Q: What does r²SCAN give for the tetragonal ZrNb7 (100) surface (P4/mmm, tetragonal)?
A: The surface energy σ is 2.0 J/m2.

Q: What does r2SCAN+rVV10 give for the (041) surface of CuHg2CdGaTe5 (C2221)?
A: The surface energy σ is 0.4 J/m2.